Calculated properties

transition-state theory on rev-vdW-DF2//r²SCAN+rVV10 (no better than guessing on published processes) run on clean Ru(0001) vs. SiOCH modelled as methylated a-SiO₂ with 2.8 Si-CH₃/nm² and 1.4 OH/nm², initial uptake of tricarbonyl(trimethylenemethane)ruthenium after the inhibitor bis(dimethylamino)dimethylsilane (100 Pa; a layer with a one-molecule gap in each cell wherever it stays, which leaves SiOCH with none), P_prec = 10 Pa (remark: this method missed its lab check on sticking probabilities; first steps on ideal surfaces, not a film's selectivity; one patch of a glass that a learned potential made; the slab may have a lower form; this approach missed its lab check on selectivity; uptake on Ru(0001) may be too high; uptake on SiOCH may be too low) finished: log10 of the Ru(0001)/SiOCH uptake rate ratio at 150 °C = 11.3